Crystal & Symmetry & Theory & Heat of formation [eV/atom] \\
\hline
Li2SiS3 & #36 & r²SCAN+rVV10 & -1.21 \\
Ga35BN36 & #156 & r²SCANh & -0.67 \\
BaSn2Bi & #8 & r²SCAN & -0.50 \\
ScZr3N & #221 & GGA-PBEsol & -0.79 \\
ScHf2Sb & I-4 & r²SCAN & -0.53 \\
K3V3O8 & #164 & r²SCAN+U & -2.45 \\
BaAg2GeS4 & #121 & HSE06+D3 & -0.94 \\
Sr2Au6Zn3 & R-3c & r²SCAN & -0.59 \\
Gd11LuAl20O48 & #22 & r²SCAN & -3.52 \\
Ta63ReN64 & I4/mmm & r²SCAN & -0.96 \\
silicon monoarsenide (SiAs) & #194 & r²SCAN+rVV10 & -0.10 \\
Fe9Al15O32 & #12 & r²SCAN & -2.65 \\